DFT results

## SnPbSSe (space group R3m)
optB88-vdW results
remark: doubtful: the k-points may have missed a band edge, or a crossing of bands
calculated energy separation between the highest filled and lowest empty states: 0.109 eV

## Ge7Sn (space group P3m1), In_Ge (site 5 of 7), 3.57% In doping
DFT-PBEsol results
calculated energy separation between the highest filled and lowest empty states: 0.000 eV

## CsRbTeBr6 (space group F-43m), neutral V_Te, supercell of 36 atoms
PBE0@PBE results
calculated energy separation between the highest filled and lowest empty states: 2.428 eV
total spin magnetic moment of the cell: 2 μ_B
maximum local spin moment: 0.508 μ_B

## MgCdPCl (space group I2_12_12_1), Se_P, on 1 of 8 sublattice sites
DFT-PBE results
calculated energy separation between the highest filled and lowest empty states: 0.000 eV

## BiSbTe3 (space group R3m)
rVV10 results
calculated energy separation between the highest filled and lowest empty states: 0.128 eV

## SnGe3Si3 (space group Imm2)
GFN1-xTB (tight binding) results
calculated energy separation between the highest filled and lowest empty states: 0.000 eV

## Cu2InAlSe4 (space group I-4)
DFT-PBE results
calculated energy separation between the highest filled and lowest empty states: 0.199 eV
calculated widest gap in the density of states around E_F: 0.206 eV

## Cu2GaAlO4 (space group C2/m), neutral H interstitial, under +2.4% of biaxial strain in the (10-10) plane, 32-atom cell
r²SCAN0 results
remark: doubtful: the moment doesn't fit the electron count, so bands are partly filled on this k-mesh
calculated energy separation between the highest filled and lowest empty states: 0.000 eV
total spin magnetic moment of the cell: 0.778 μ_B
maximum local spin moment: 0.217 μ_B

## SiGe (space group P3m1)
DFT-PBEsol results
calculated energy separation between the highest filled and lowest empty states: 0.162 eV

## In3Al3AsSb5 (space group Pmm2), Ge_In (site 3 of 3), on 1 of 6 sublattice sites
DFT-r2SCAN results
calculated energy separation between the highest filled and lowest empty states: 0.000 eV

## Sn3GeS2Se6 (space group P-3m1), neutral H_i, supercell of 36 atoms
PBE+D3(BJ) results
calculated energy separation between the highest filled and lowest empty states: 0.000 eV

## In6SbAs4P (space group Cm), neutral Sb_In (site 4 of 4), supercell of 36 atoms
DFT-PBEsol results
calculated energy separation between the highest filled and lowest empty states: 0.000 eV